Calculated properties

rVV10 run on Ni5GeS2 in I4/mmm finished: ΔEf = -0.36 eV per atom